{"compound": "O adlayer formed by exposing a monolayer of Pt on Ir(111) to 100 langmuir of O2 at 300 K", "method": "BEEF-vdW (VASP)", "adsorption energy of the last O atoms [eV]": -0.546, "mean O adsorption energy [eV]": -0.474}
{"compound": "O adlayer formed by exposing a monolayer of Ru on Pt(111) to 300 langmuir of O2 at 600 K", "method": "PET-MAD (a learned potential)", "adsorption energy of the last O atoms [eV]": -2.50, "mean O adsorption energy [eV]": -3.41}
{"compound": "oxygen on the (0001) face of zirconium after a 1-langmuir dose of O2 at 400 K", "method": "the mean of r2SCAN and BEEF-vdW", "adsorption energy of the last O atoms [eV]": -6.04, "mean O adsorption energy [eV]": -6.04}
{"compound": "oxygen on the (110) face of tungsten after a 3-langmuir dose of O2 at 300 K", "method": "r2SCAN (VASP)", "adsorption energy of the last O atoms [eV]": -4.31, "mean O adsorption energy [eV]": -4.26}